DFT results

formula, symmetry, theory, remark, site magnetic moment (max.) [μ_B], net magnetization [T], abs((N_↑ − N_↓)/(N_↑ + N_↓)) at EF [%], ferromagnetic stabilization energy relative to the lowest competing magnetic order [meV per magnetic atom]
Au₃In₂₀CrSe₃₂, #42, r2SCAN+rVV10, the magnetic order is undecided, 3.76, 0.00, 0.00, -3
LaCoSb₂, #129, r2SCAN+rVV10, -, 1.43, 0.00, 0.00, -21